Simulation summary

ordered BaZnSe<sub>0.5</sub>S<sub>1.5</sub> in Pm was studied in DFT-PBEsol, where its mean interatomic distance between selenium and its 2 nearest neighbouring atoms equals 2.483 Å and its mean interatomic distance between sulfur and its 2 nearest neighbouring atoms equals 2.359 Å.
Within MS-PBEl, a neutral missing zirconium atom (v<sub>Zr</sub>) in AgIrScZr in F-43m (32-atom cell, chemical potentials of the pure elements) (remark: doubtful: it includes the strain energy of another functional's geometry) is found to have a defect formation enthalpy ΔH<sub>f</sub> of 1.58 eV.
An oxygen-on-sulfur substitution (O<sub>S</sub>) (site 2 of 4) in wurtzite-kesterite Ag<sub>2</sub>S<sub>4</sub>SiZn (1-in-16 replacement) was studied in hybrid DFT (HSE06), where its length of lattice vector a equals 6.360 Å, its lattice parameter b equals 6.538 Å, its c equals 10.12 Å, its average distance from the dopant site to its 4 nearest neighbors equals 2.322 Å and its atomic volume change ΔΩ/Ω<sub>0</sub> equals -1.318 %.
A (11-20)-oriented surface of Ni<sub>2</sub>PtSi<sub>3</sub> in R3m (film thickness 7.4 Å) was studied in hybrid DFT (HSE06), where its theoretical band gap E<sub>g</sub> equals 0.00 eV.
InRh<sub>2</sub>Si in P4/mmm was studied in DFT (r2SCAN), where its length of lattice vector a equals 2.899 Å and its c equals 6.974 Å.
Within r2SCAN0, a nickel-on-magnesium substitution (Ni<sub>Mg</sub>) (site 1 of 2) in CoMg<sub>2</sub>O<sub>6</sub>W in R3 (1-in-8 replacement) is found to have a theoretical largest energy gap near the Fermi level of 4.704 eV, a theoretical energy gap between occupied and unoccupied states of 4.704 eV, a net spin magnetization integrated over the cell of 14 μB and a highest spin magnetic moment among all atomic sites of 2.697 μB.
A neutral Ge vacancy in Nb2Mn3Ge in R-3m (24-atom cell, from the pure elements) was studied in hybrid DFT (HSE06) (remark: doubtful: it includes the strain energy of another functional's geometry), where its defect formation enthalpy ΔH<sub>f</sub> equals 1.75 eV.
Ge<sub>6</sub>Se<sub>5</sub>Te in Cm was studied in DFT (r2SCAN), where its length of lattice vector a equals 7.585 Å, its lattice parameter b equals 11.88 Å, its c equals 6.863 Å, its calculated density equals 5.397 g/cc, its mean NN distance equals 2.623 Å and its interaxial angle β in the conventional cell equals 107.5 °.
BiSb3S2Se4 in Pm was studied in r2SCAN+D3(BJ), where its calculated density equals 5.879 g/cc, its mean NN distance equals 2.703 Å, its length of lattice vector a equals 7.052 Å, its lattice parameter b equals 3.999 Å, its c equals 9.841 Å and its interaxial angle β in the conventional cell equals 103.8 °.
Within DFT-PBEsol, a neutral missing rhodium atom (v<sub>Rh</sub>) in CRh<sub>2</sub>RuY in P4/mmm (30-atom supercell) is found to have an electronic density of states near the Fermi level (within about 0.4 eV) of 0.506 states/eV per atom.
A silicon-on-aluminum substitution (Si<sub>Al</sub>) (12-fold site) in Al<sub>5</sub>Au<sub>7</sub> in C2/m (1-in-15 replacement) was studied in r2SCAN+D3(BJ)-ATM, where its electronic density of states near the Fermi level (within about 0.4 eV) equals 0.257 states/eV per atom.
Within DFT (r2SCAN), a phosphorus-on-nitrogen substitution (P<sub>N</sub>) (site 5 of 5) in C<sub>2</sub>Hf<sub>4</sub>N<sub>5</sub>Zr<sub>3</sub> in I4mm (P doping level: 20%) is found to have an electronic density of states near the Fermi level (within about 0.4 eV) of 0.276 states/eV per atom.